{"formula": "Er2MgSi2", "sg": "P4/mbm", "case": "partner: GaN(10-10), face: (2 1 1)", "xc": "DFT-r2SCAN", "adhesion energy per unit area on GaN(10−10) from r2SCAN DFT [J/m^2]": 2.28, "r2SCAN wetting ratio W_a/W_c on GaN(10−10) substrates": 0.80}